{"formula": "baddeleyite-type titania", "sg": "P2_1/c", "case": "at 6 GPa", "xc": "GGA-PBE", "enthalpy relative to the fluorite structure [meV/atom]": -222.9}